| formula | symmetry | system | method | result |
|---|---|---|---|---|
| LaAuCd | P-62m | neutral La vacancy, La-rich | r²SCAN | formation energy 2.97 eV |
| HfRhGa$_2$ | #107 | - | r²SCAN | formation energy -0.76 eV per atom |
| YB3O6 | Ibam | - | r²SCAN | density 3.69 g/cm³; energy above competing phases 0 meV/atom; cohesive energy 6.94 eV/atom |
| WAlSi | P3212 | (0001) surface | r²SCAN | surface energy 2.32 J/m² |